Calculated properties

Task: estimate the r2SCAN+rVV10 result for IrRb₂BrCl₅ (space group I4mm).
Answer: plasma frequency 1.29 eV, rms Fermi velocity 1.61 ×10⁵ m/s, resistivity times mean free path 49.4 ×10⁻¹⁶ Ω m² and spin polarisation of current -100 %

Task: estimate the r2SCAN+U result for La₃Fe₄CmO₁₂ (space group Pm).
Answer: electrons per atom (filled shells, La 5d) 1.2, band centre from the valence band top (filled shells, La 5d) -3.02 eV, electrons per atom (filled shells, La 4f) 0.2, band centre from the valence band top (filled shells, La 4f) -2.10 eV, electrons per atom (filled shells, Fe 3d) 5.7 and band centre from the valence band top (filled shells, Fe 3d) -5.52 eV

Task: estimate the r2SCAN result for AgCoK₂H₆ (space group P-3m1).
Answer: distance to the next valence band 0.00 eV

Task: estimate the r2SCAN+rVV10 result for GeAs (space group R3m).
Answer: colour CIELAB (L*) 70, colour CIELAB (a*) 0.00, colour CIELAB (b*) -7 and colour CIELAB (C*) 7

Task: estimate the r2SCAN result for NbHfAs (space group Pnma).
Answer: elastic constant (C11) 288 GPa, elastic constant (C12) 148 GPa, elastic constant (C13) 83.4 GPa, elastic constant (C22) 252 GPa, elastic constant (C23) 115 GPa and elastic constant (C33) 314 GPa

Q: What does r2SCAN+rVV10 give for Ca₃TeSe₂ (space group P-3m1)?
A: The formation energy is -2.18 eV/atom.

Q: What does r2SCAN give for BiO2 (space group C2/c)?
A: The distance to the next valence band is 0.07 eV.

Task: estimate the r2SCAN result for NbTi₂Sc (space group P4/mmm).
Answer: elastic constant (C11) 139 GPa, elastic constant (C12) 70.8 GPa, elastic constant (C13) 74.3 GPa, elastic constant (C33) 100 GPa, elastic constant (C44) 29.1 GPa and elastic constant (C66) 41.3 GPa